Simulation summary

Experimentally, undoped In2S3 (β, I41/amd) has a band gap of 2.0 eV (direct). According to r²SCAN+D3(BJ), Ga(In) (site 1 of 3) in In₂S₃ in I4₁/amd (1 of 16 replaced) has a calculated widest gap in the density of states around EF of 1.464 eV and a calculated E_gap (HOMO-LUMO) of 1.464 eV.